{"compound": "Dy2 Ni3 O1 P3", "space_group": "P4/nmm, no. 129", "method": "DFT-r2SCAN", "energy of formation [eV/atom]": -1.56}